Al1 In1 Se2 [C2/c], (001) slab, film thickness 12.3 Å by TASK → conduction band minimum below the vacuum level 3.14 eV